First-principles data

Zr5Al3 [I4/mcm], -0.75% uniaxial strain along [001] by EAM (force field) => energy relative to the unstrained structure 0.427 meV per atom, tension-positive uniaxial stress -0.846 GPa
Ba3In2As2P2 [Cm], +1.5% biaxial strain in the (001) plane, other dimensions held by PBEsol => energy relative to the unstrained structure 3.057 meV per atom, avg. in-plane stress (+ = tension) 1.135 GPa
Lu2ZnNi2 [Immm], -4.5% uniaxial strain along [100], other dimensions held by PET-OMat-S (machine-learned potential) => energy relative to the unstrained structure 17.57 meV per atom, tension-positive uniaxial stress -7.242 GPa
ZnGa2Se4 [Fd-3m], -4.5% uniaxial strain along [110] by PBEsol => energy relative to the unstrained structure 11.59 meV per atom, tension-positive uniaxial stress -3.912 GPa
Mg3BN3 [P4/mmm], +1% uniaxial strain along [001] by r2SCAN => energy relative to the unstrained structure 0.824 meV per atom, tension-positive uniaxial stress 2.663 GPa
Pb3Si3N8 [P-6], +1.6% biaxial strain in the (0001) plane by PET-MAD-S 1.6 (machine-learned potential) => energy relative to the unstrained structure 4.490 meV per atom, avg. in-plane stress (+ = tension) 3.213 GPa
HgZn4S2Te3 [R3m], +1% biaxial strain in the (0001) plane, other dimensions held by Stillinger-Weber (force field) => energy relative to the unstrained structure 3.057 meV per atom, avg. in-plane stress (+ = tension) 1.821 GPa
CoPt7 [I4/mmm], -0.8% biaxial strain in the (001) plane by SevenNet-0 (machine-learned potential) => energy relative to the unstrained structure 0.883 meV per atom, avg. in-plane stress (+ = tension) -1.099 GPa